Simulation summary

[r2SCAN+rVV10//rev-vdW-DF2] Mo(CO)5 adsorbed on Si-terminated hexagonal MoSi2(10-11) (remark: the same calculation in rev-vdW-DF2 missed its lab check; the surface itself rearranges): reaction energy to form it from solid molybdenum and gaseous CH4, H2O and H2 = 9.10 eV
[RPBE] MgAg2In [No. 225] (remark: not checked against measurements; the lattice has imaginary phonons at 295 K in one or more functionals): spin-summed Fermi surface area = 24.3 Å⁻², average Fermi velocity = 13.7 ×10⁵ m/s, N(EF) = 0.225 states/(eV atom)
[r2SCAN] amorphous In-Ga-Zn oxide (In:Ga:Zn = 2:1:1), In atom (bonded to 5 O; 3.17 Å from the defect) at interstitial H (charge +1; as a hydroxyl; nearest metals Ga at 2.3 Å, Zn at 2.5 Å, In at 2.7 Å, Ga at 2.7 Å and Zn at 2.8 Å) (remark: not checked against measurements; a learned potential made the glass; without the cell's charged background, about 0.2 eV higher per unit of positive charge; with the core hole its sign may differ): initial-state In 1s binding energy relative to the average for indium in the defect-free film = 0.41 eV, ΔEB(In 1s, initial state) with respect to the same site in the defect-free cell = 0.08 eV
[r2SCAN] Nb (columbium) [No. 229], free-standing 1.06 nm diameter [100] nanowire, 16 atoms per unit cell (remark: not checked against measurements; magnetic here, unlike the bulk, perhaps spuriously): excess energy with respect to bulk at 0 K = 0.992 eV atom⁻¹, surface excess energy based on nominal area at 0 K = 2.30 J/m²
[transition-state theory on optB88-vdW//r2SCAN+rVV10] amorphous HfO2 with 6.7 OH per nm², reaction [C4H10O3P]H* + Hf(MeCp)2Me(OMe) → [C4H10O3P]Hf(MeCp)2(OMe)* + CH4 (Hf(MeCp)2Me(OMe) = methoxo(methyl)bis(methylcyclopentadienyl)hafnium) at a full inhibitor layer of butylphosphonic acid (bound by BuPO3H2 + OH* → PC4H10O3* + H2O; 3.3 per nm²), 1.19 nm² cell, gas at 10 Pa (remark: not checked against measurements; one patch of a glass that a learned potential made; other bonds change too; with estimated vibrations): lg(k_rev/s⁻¹), T = 250 °C = 2.4
[r2SCAN] amorphous indium gallium zinc oxide with an atomic ratio of In:Ga:Zn = 3:1:2, O atom (bonded to 2 In and 1 Ga; 3.28 Å from the defect) at interstitial H (charge +1; as a hydroxyl; nearest metals Zn at 2.5 Å, In at 2.5 Å, Zn at 2.7 Å, In at 2.8 Å and Ga at 3.5 Å) (remark: such values missed their lab check; a learned potential made the glass; includes a lasting rearrangement of the glass): ¹⁷O C_Q = 5.48 MHz, electric field gradient asymmetry parameter = 0.09
[harmonic transition-state theory on optB88-vdW//rev-vdW-DF2] H loss from BH2N(C(CH3)(NCH(CH3)2))(CH(CH3)2)* on Cu(111) to give BHN(C(CH3)(NCH(CH3)2))(CH(CH3)2)* and H* (remark: the same calculation in rev-vdW-DF2 missed its lab check on barriers): log10(kf/s⁻¹) at 200 °C = 6.7, log10(kf/s⁻¹) at 300 °C = 7.8, log10(kf/s⁻¹) at 400 °C = 8.7, log10(k_rev/s⁻¹) at 300 °C, per site at unit coverages = 10.5, log10 of the reaction probability per incident gas molecule at 300 °C = -2.4
[rev-vdW-DF2] H2 on the (0001) surface of ruthenium precovered with 9.8 CO species per nm², cell cross-section 1.02 nm^2: q_Bader(ads) = 0.04 e, change in work function due to adsorption = -0.07 eV, highest adsorbate normal-mode frequency (harmonic approximation) = 3208 cm⁻¹